First-principles data

When Zr4CBi2N in P-3m1 is calculated with DFT-r2SCAN, the wavelength (dip in reflectance) is 470 nm and the reflectance (dip in reflectance) is 44 %.